DFT results

At the r2SCAN+rVV10 level, HfO<sub>2</sub>:Ce (Pca2₁, Ce on 12.5% of cation sites) ((111)-oriented film at -2% epitaxial strain, biaxial, one Hf<sub>28</sub>Ce<sub>4</sub>O<sub>64</sub> special quasirandom structure, uniform switching through the Pbcm phase, oxygen ions passing through the cation planes) (remark: this method missed its lab check; real films switch at far lower fields) shows an ideal coercive field from the steepest point of the switching energy profile, forward of 17.1 MV/cm and a theoretical intrinsic coercivity from the steepest slope of the polarization-reversal path, backward of 15.3 MV/cm.
According to r²SCAN, GeTe (R3m) (polar rhombohedral structure, in tension along [2-1-10], other stresses relaxed) (remark: past the first instability in r2SCAN) has a lowest phonon frequency at 5% tensile strain (small-supercell wavevectors, translational modes excluded, negative if imaginary) of 1.44 THz, a lowest phonon frequency at 10% tensile strain (small-supercell wavevectors, translational modes excluded, negative if imaginary) of -1.58 THz and a lowest phonon frequency at 17.5% tensile strain (small-supercell wavevectors, translational modes excluded, negative if imaginary) of -2.29 THz.
According to r2SCAN molecular dynamics, the recoil ejection of Si(OH) from the surface of α-quartz SiO2(10-10) with 7.6 vicinal silanols per nm² (outward normal recoil of the entire Si(OH) group, E = 26.13 eV (3 Si-O bonds to the substrate, Si depth 1.35 Å from the topmost atom), 1.31 nm² lateral cell, 0 K, 1 trajectory, ejected fragment = kicked atoms + ligands carried along − any that split off) has an upward displacement of the departing fragment at t = 60.38 fs of 3.52 Å, an upward displacement of the departing fragment at t = 92.8 fs of 4.01 Å, an upward displacement of the departing fragment at t = 125.58 fs of 4.52 Å and an upward displacement of the departing fragment at t = 152.47 fs of 5.00 Å.
According to HSE06-D3(BJ)//r2SCAN+rVV10, the reaction In* + CH3SH(g) → In(SCH3)* + H* (on O) at a top In atom (originally bonded to 5 O) on bare (111) facet of bixbyite-structured In<sub>2</sub>O<sub>3</sub> (1.78 nm² supercell) (remark: not checked against measurements; a state may be metastable) has a reaction energy of ligand uptake of -1.65 eV.
According to r2SCAN+rVV10, the band of the C-C stretch of CH3 bonded to C (mixed with the N-C stretch of CH3 bonded to N; N-C stretch of CH2 bonded to C and N; the 2nd highest in wavenumber of 3 such; one mode per cell) at the reacting site after the step O-H* + Hf(NEtMe)4 → O-Hf(NEtMe)3* + HNEtMe on germanium (100)-(2×1) surface with one OH group and one hydrogen atom per dimer and the groups lined up on one side of the row (1.3 nm² surface cell) (remark: not checked against measurements; the product may have lower forms) has an I<sub>IR</sub> per cell (E ⊥ surface) of 4.2 km/mol.
According to HSE06, V_As near the interface of coherently strained In<sub>0.5</sub>Ga<sub>0.5</sub>P on GaAs(001) (2.1 Å into the GaAs from interface 1, site bonded to 4 Ga) (remark: one site in one model) has a total spin moment in charge state +3 of 0.00 μB and a d<sub>min</sub>(Ga–Ga) across the vacancy, q = +3 of 4.83 Å.
At the optB88-vdW//rev-vdW-DF2 level, the reaction HCOOH* → COOH* + H* on Ru(0001) precovered with 1.3 DMPD per nm² (1.59 nm² cell, dmpd: 2,4-dimethylpentadienyl) (remark: the same calculation in rev-vdW-DF2 missed its lab check on clean surfaces' barriers; the saddle has no imaginary mode on a rigid slab; the clean surface's cell may differ in width) shows an E<sub>TS</sub>(covered) − E<sub>TS</sub>(clean), both relative to the gas phase of -0.03 eV.
At the HSE06+D3(BJ) level, Mo-on-Si substitution near the interface between an amorphous SiO<sub>2</sub> overlayer and a MoS<sub>2</sub> monolayer (site in the amorphous SiO<sub>2</sub> film, 4.2 Å off interface 2, CN = 4 (O)) (remark: one site in one model; this method missed its lab check) shows an isotropic 95Mo hyperfine splitting constant of the atom bearing the most spin density, in the +1 charge state of 69.9 MHz.
At the r²SCAN level, Mo occupying Si sites at the (211) twin boundary of C11b WSi<sub>2</sub> (ground-state solute position, one solute per 0.85 nm² of boundary) shows a nearest Si neighbor distance of the Mo solute of 2.61 Å, a nearest W neighbor distance of the Mo solute of 2.66 Å, a Bader charge of the Mo solute of 0.44 e, a Hirshfeld spin moment of the Mo solute of 0.00 μB and a Voronoi polyhedral volume of the Mo solute atom of 15.4 Å3.
According to PBEsol, the band of the Si-N stretch of NH2 bonded to Hf and Si (mixed with the wag of NH2 bonded to Si; 2 modes per cell) at the reacting site after the step N-H* + Hf(NMe2)4 → N-Hf(NMe2)3* + HNMe2 on β-Si<sub>3</sub>N<sub>4</sub>(10-10) surface terminated with 4.5 NH<sub>2</sub> and 4.5 NH per nm² (1.3 nm² surface cell) (remark: not checked against measurements; the product may have lower forms; rough, from few k-points) has an integrated IR absorption intensity per cell, summed over both in-plane polarisations of 410 km/mol.
At the RPBE//rev-vdW-DF2 level, H<sub>2</sub>O on Mo(321) with 3.0 preadsorbed (CH<sub>3</sub>)<sub>3</sub>CN per nm² (supercell area of 1.67 nm²) (remark: the same calculation in rev-vdW-DF2 missed its lab check on clean surfaces; the layer rearranges into a lower form than its reference; the search may have missed a lower arrangement of the layer) shows an E<sub>ad</sub> (negative = bound) of -0.19 eV.
At the LAK on r2SCAN geometries level, an In atom (bonded to 6 O; 2.80 Å from the defect) at an O vacancy holding two H (charge 0; as two H on metals; the missing O was bonded to 3 In and 1 Zn; nearest metals In at 2.0 Å, Zn at 2.3 Å, In at 2.5 Å, In at 2.5 Å and Zn at 2.6 Å) in amorphous In-Ga-Zn oxide (In:Ga:Zn = 2:1:3) (remark: such values missed their lab check, which had only other elements; a learned potential made the glass) shows an indium-115 quadrupolar coupling C_Q of -210 MHz.